Calculated properties

PBE0 run on ordered Ta0.25Nb0.75NO [Cm, no. 8] finished: computed band gap = 3.6 eV
HSE run on ScInCdSe3 [Cmcm, no. 63], in the unit cell of ScInZnSe3 finished: computed band gap = 1.8 eV
r2SCAN+D3(BJ) run on ZrSHCl [R3m, no. 160], -1.2% strain applied along the [1-100] axis finished: computed band gap = 2.4 eV
HSE run on LiSnBr3 [P2_1/m, no. 11], under +2.25% shear between [100] and [010] finished: computed band gap = 3.3 eV
HSE12s run on InGa2B2Sb5 [R3m] (remark: doubtful) finished: computed band gap = 0.3 eV
optPBE-vdW run on TiTaW2Mo4 [P4/mmm] finished: computed band gap = 0.0 eV
HSEsol run on Mn2CoSn3 [Cmmm] finished: computed band gap = 0.0 eV
rVV10 run on CdZn5S4Te2 [P3m1, no. 156], in the unit cell of MgZn5S4Te2 finished: computed band gap = 0.0 eV
MS2 run on NiSnP [F-43m, no. 216] finished: computed band gap = 0.0 eV
rSCAN run on wurtzite InSb [P63mc], -3% biaxial strain in the (0001) plane (remark: doubtful: the gap is so narrow that the bands may be crossed or inverted) finished: computed band gap = 0.1 eV; vs expt.: unstrained InSb (zincblende, F-43m): band gap 0.18 eV (298 K)
N12 run on Zr2Rh3Si [R-3m, no. 166] finished: computed band gap = 0.0 eV
LAK run on Mg2Au2Al [C2/m, no. 12] finished: computed band gap = 0.0 eV